Simulation summary

| compound | symmetry | case | functional | remark | ΔE without ZPE vs. the lowest-energy r2SCAN site (H next to 2 Si and 2 Ti) [eV] |
|---|---|---|---|---|---|
| TiSi2 | Cmcm | interstitial H, another low site, H next to 2 Si and 3 Ti, 1.77 Å from the nearest ideal Si site | r2SCAN+rVV10 on rescaled r2SCAN geometries | not checked against measurements | 0.10 |